{"formula": "CdAl2SnO6", "sg": "P-3m1", "case": "neutral O vacancy (next to 1 Al), 30-atom cell, from the pure elements", "xc": "GGA-PBEsol", "remark": "doubtful: it includes the strain energy of another functional's geometry", "defect formation energy [eV]": 1.84}
{"formula": "ordered GaSe0.25S0.75", "sg": "#1", "case": "Zn-for-Ga substitution (site 2 of 4), substituted fraction x = 1/16", "xc": "PBE+D3(BJ)", "lattice parameter a [angstrom]": 3.678, "unit cell dimension b [angstrom]": 6.369, "unit-cell parameter c [angstrom]": 7.925, "⟨dNN⟩ (dopant site, 4-fold coordination) [angstrom]": 2.409, "change in average atomic volume [%]": -0.985}